Simulation summary

| Formula | Symmetry | Functional | Shear modulus of elasticity [GPa] | Tensile modulus [GPa] |
|---|---|---|---|---|
| tetragonal thallium indium ditelluride | #140 | r2SCAN+rVV10 | 16 | 40 |
| LaPd4Sn12 | #204 | r²SCAN | 17 | 49 |
| MgTaRh2 | #139 | r²SCAN | 82 | 217 |
| Ba3Tm4O9 | #146 | r²SCAN | 57 | 148 |
| InAsSe | #6 | r2SCAN+rVV10 | 11 | 29 |
| Cd3Mn2Te5 | #119 | r²SCAN | 13 | 36 |
| LaLuPt | #129 | r2SCAN+D4 | 11 | 32 |
| Ta8Ru | I4/mmm | r2SCAN+rVV10 | 66 | 181 |
| PtAg4 | #166 | r²SCAN | 41 | 110 |
| trigonal iron thiogallate | - | r2SCAN+rVV10 | 24 | 61 |
| YScS2 | #166 | r²SCAN | 53 | 135 |
| Ti3WC4 | I4/mmm | r²SCAN | 226 | 542 |
| NiTi4S8 | #12 | r²SCAN | 47 | 113 |
| orthorhombic YMO | #62 | r2SCAN+U | 78 | 204 |
| Ba2AuIn5 | #38 | r²SCAN | 15 | 39 |
| Sr3Pd2As3 | #63 | r²SCAN | 33 | 84 |